First-principles data

When the O-N pair (O_i–N_C) in 4H-carborundum (4H polytype, charge 0, spin 1/2, on the quasi-cubic site of C, about Cs symmetry, nucleus: C with 4 Si at 1.85 to 1.88 Å, 1.85 Å from the atom with the most spin, mean of 2 alike) is calculated with HSE (remark: this charge is never the stable one), the ¹³C hyperfine A-tensor eigenvalue closest to zero is 27.2 MHz, the middle principal component of the carbon-13 HFC tensor (ordered by magnitude) is 27.6 MHz, the ¹³C hyperfine principal value Azz (largest in magnitude) is 35.2 MHz and the core spin-polarisation contribution to the ¹³C Fermi contact term is -1.14 MHz.